DFT results

[r2SCAN + SOC] NaBaBi (P-62m), hole transport (remark: The undoped crystal's own electrons and holes change the coefficient by 10 μV/K or more up to 10¹⁸ per cm³ at 600 K and up to 10¹⁹ at 900 K, and the second set's often at heavier doping and lower temperature too. Those values, of which some even have their sign reversed, hang on the gap, and on giving electrons and holes the same relaxation time. r2SCAN usually makes a gap too narrow. HSE06 gives these bands a gap of 0.47 eV): Seebeck coefficient S at T = 900 K and doping concentration 1e+18 cm⁻³ = -5 uV/K, Seebeck coefficient S at T = 900 K and doping concentration 1e+19 cm⁻³ = 380 uV/K, Seebeck coefficient S at T = 900 K and doping concentration 1e+20 cm⁻³ = 231 uV/K, Seebeck coefficient S at T = 900 K and doping concentration 1e+21 cm⁻³ = 92 uV/K
[r2SCAN + SOC] C12H16Br2N2Na2O7S2 (C2), electrons as charge carriers (remark: The electrons are so heavy that they may hop rather than move in bands, which the calculation assumes): Seebeck coefficient S at T = 900 K and doping concentration 1e+18 cm⁻³ = -788 uV/K, Seebeck coefficient S at T = 900 K and doping concentration 1e+19 cm⁻³ = -590 uV/K, Seebeck coefficient S at T = 900 K and doping concentration 1e+20 cm⁻³ = -391 uV/K, Seebeck coefficient S at T = 900 K and doping concentration 1e+21 cm⁻³ = -186 uV/K
[HSE06 + SOC] HgCdTeSe (R3m), hole transport: Seebeck coefficient S at T = 900 K and doping concentration 1e+18 cm⁻³ = -53 uV/K, Seebeck coefficient S at T = 900 K and doping concentration 1e+19 cm⁻³ = 132 uV/K, Seebeck coefficient S at T = 900 K and doping concentration 1e+20 cm⁻³ = 164 uV/K, Seebeck coefficient S at T = 900 K and doping concentration 1e+21 cm⁻³ = 63 uV/K
[HSE06 + SOC] CaSn2S3 (I4/mmm), electrons as charge carriers: Seebeck coefficient S at T = 900 K and doping concentration 1e+18 cm⁻³ = 20 uV/K, Seebeck coefficient S at T = 900 K and doping concentration 1e+19 cm⁻³ = -261 uV/K, Seebeck coefficient S at T = 900 K and doping concentration 1e+20 cm⁻³ = -186 uV/K, Seebeck coefficient S at T = 900 K and doping concentration 1e+21 cm⁻³ = -73 uV/K
[HSE06 + SOC] Ba3ZrSn2O9 (P-3m1), electrons: Seebeck coefficient S at T = 900 K and doping concentration 1e+18 cm⁻³ = -502 uV/K, Seebeck coefficient S at T = 900 K and doping concentration 1e+19 cm⁻³ = -306 uV/K, Seebeck coefficient S at T = 900 K and doping concentration 1e+20 cm⁻³ = -132 uV/K
[HSE06 + SOC] monoclinic Ga2Se3, hole transport: Seebeck coefficient S at T = 900 K and doping concentration 1e+18 cm⁻³ = 678 uV/K, Seebeck coefficient S at T = 900 K and doping concentration 1e+19 cm⁻³ = 480 uV/K, Seebeck coefficient S at T = 900 K and doping concentration 1e+20 cm⁻³ = 288 uV/K, Seebeck coefficient S at T = 900 K and doping concentration 1e+21 cm⁻³ = 124 uV/K
[HSE06 + SOC] In4GeS3 (I4/mmm), electrons as charge carriers: Seebeck coefficient S at T = 900 K and doping concentration 1e+18 cm⁻³ = -8 uV/K, Seebeck coefficient S at T = 900 K and doping concentration 1e+19 cm⁻³ = -8 uV/K, Seebeck coefficient S at T = 900 K and doping concentration 1e+20 cm⁻³ = -7 uV/K, Seebeck coefficient S at T = 900 K and doping concentration 1e+21 cm⁻³ = -5 uV/K
[HSE06 + SOC] CsLi2Cl3 (Pbcn), electrons as charge carriers: Seebeck coefficient S at T = 900 K and doping concentration 1e+18 cm⁻³ = -526 uV/K, Seebeck coefficient S at T = 900 K and doping concentration 1e+19 cm⁻³ = -330 uV/K, Seebeck coefficient S at T = 900 K and doping concentration 1e+20 cm⁻³ = -151 uV/K
[HSE06 + SOC] hexagonal perovskite Ba5Ta4O15, electrons as charge carriers: Seebeck coefficient S at T = 900 K and doping concentration 1e+18 cm⁻³ = -705 uV/K, Seebeck coefficient S at T = 900 K and doping concentration 1e+19 cm⁻³ = -507 uV/K, Seebeck coefficient S at T = 900 K and doping concentration 1e+20 cm⁻³ = -314 uV/K, Seebeck coefficient S at T = 900 K and doping concentration 1e+21 cm⁻³ = -150 uV/K
[HSE06 + SOC] NaCl-type RbH, hole transport: Seebeck coefficient S at T = 900 K and doping concentration 1e+18 cm⁻³ = 789 uV/K, Seebeck coefficient S at T = 900 K and doping concentration 1e+19 cm⁻³ = 591 uV/K, Seebeck coefficient S at T = 900 K and doping concentration 1e+20 cm⁻³ = 394 uV/K, Seebeck coefficient S at T = 900 K and doping concentration 1e+21 cm⁻³ = 206 uV/K
[r2SCAN + SOC] Ba2VN3 (Cmce), hole transport: Seebeck coefficient S at T = 900 K and doping concentration 1e+18 cm⁻³ = 767 uV/K, Seebeck coefficient S at T = 900 K and doping concentration 1e+19 cm⁻³ = 569 uV/K, Seebeck coefficient S at T = 900 K and doping concentration 1e+20 cm⁻³ = 373 uV/K, Seebeck coefficient S at T = 900 K and doping concentration 1e+21 cm⁻³ = 194 uV/K
[r2SCAN + SOC] Zn2PtO4 (P4_322), hole transport (remark: The holes are so heavy that they may hop rather than move in bands, which the calculation assumes): Seebeck coefficient S at T = 900 K and doping concentration 1e+18 cm⁻³ = 822 uV/K, Seebeck coefficient S at T = 900 K and doping concentration 1e+19 cm⁻³ = 624 uV/K, Seebeck coefficient S at T = 900 K and doping concentration 1e+20 cm⁻³ = 426 uV/K, Seebeck coefficient S at T = 900 K and doping concentration 1e+21 cm⁻³ = 231 uV/K
[HSE06 + SOC] La3NbO7 (Cmcm), electrons as charge carriers: Seebeck coefficient S at T = 900 K and doping concentration 1e+18 cm⁻³ = -761 uV/K, Seebeck coefficient S at T = 900 K and doping concentration 1e+19 cm⁻³ = -563 uV/K, Seebeck coefficient S at T = 900 K and doping concentration 1e+20 cm⁻³ = -364 uV/K, Seebeck coefficient S at T = 900 K and doping concentration 1e+21 cm⁻³ = -165 uV/K
[HSE06 + SOC] Ca2Bi2Se5 (P-3m1), holes: Seebeck coefficient S at T = 900 K and doping concentration 1e+18 cm⁻³ = 250 uV/K, Seebeck coefficient S at T = 900 K and doping concentration 1e+19 cm⁻³ = 353 uV/K, Seebeck coefficient S at T = 900 K and doping concentration 1e+20 cm⁻³ = 172 uV/K, Seebeck coefficient S at T = 900 K and doping concentration 1e+21 cm⁻³ = 86 uV/K
[HSE06 + SOC] ScAlF6 (Fm-3m), hole transport: Seebeck coefficient S at T = 900 K and doping concentration 1e+18 cm⁻³ = 893 uV/K, Seebeck coefficient S at T = 900 K and doping concentration 1e+19 cm⁻³ = 695 uV/K, Seebeck coefficient S at T = 900 K and doping concentration 1e+20 cm⁻³ = 497 uV/K, Seebeck coefficient S at T = 900 K and doping concentration 1e+21 cm⁻³ = 298 uV/K
[HSE06 + SOC] Mg2InVN4 (Pmn2_1), electrons as charge carriers: Seebeck coefficient S at T = 900 K and doping concentration 1e+18 cm⁻³ = -810 uV/K, Seebeck coefficient S at T = 900 K and doping concentration 1e+19 cm⁻³ = -611 uV/K, Seebeck coefficient S at T = 900 K and doping concentration 1e+20 cm⁻³ = -413 uV/K, Seebeck coefficient S at T = 900 K and doping concentration 1e+21 cm⁻³ = -215 uV/K